Compound & Case & Functional & Remark & Gibbs free energy at 25 °C of the upper point relative to the lower point (points taken from the ωB97M-V barrier) [kJ/mol] \\
\hline
SiGe cluster model SiH(GeH3)F-H undergoing Si-H oxidation by aqueous HO2⁻ & 3 extra explicit H2O, [etchant] = 1 M, multistep oxidation pathway & B3LYP-D4/C-PCM & this method missed its lab check & 54.2 \\
aqueous oxidation of the Si-Si bond of SiH2(OH)-Si(SiH3)(GeH3)2 (a cluster model of SiGe) by HO2⁻ & 3 extra explicit H2O, [etchant] = 1 M, multistep oxidation pathway & B3LYP-D4/C-PCM & this method missed its lab check & 35.3 \\
aqueous oxidation of the Ge-Ge bond of GeH3-GeH3 (a cluster model of germanium) by peracetic acid & one-step oxidation, [etchant] = 1 M, 3 extra explicit H2O & B3LYP-D4/C-PCM & this method missed its lab check; B3LYP-D4 and ωB97M-V disagree, so the saddle may be misplaced; ωB97M-V's barriers for Ge and SiGe are far above those from measured etch rates & 121.7 \\
the aqueous cleavage of the Si-Si bond of SiH2(OH)-SiH2BH3⁻ (a cluster model of boron-doped silicon) by HF & 3 further explicit waters, etchant at 1 mol/L, associative path & B3LYP-D4/C-PCM & this method missed its lab check & 152.1 \\
Si-Si bond scission by HF(aq) in SiH2(OH)-Si(SiH3)(GeH3)2 (a molecular model of SiGe) & 3 additional explicit water molecules, 1 M etchant, associative mechanism & B3LYP-D4/C-PCM & this method missed its lab check & 82.7 \\
breaking of the Si–O bond in the SiO2 model compound Si(OH)2F-OSi(OH)3 by ethanoic acid under aqueous conditions & 3 additional explicit water molecules, 1 M etchant, associative mechanism & B3LYP-D4/C-PCM & this method missed its lab check & 71.6 \\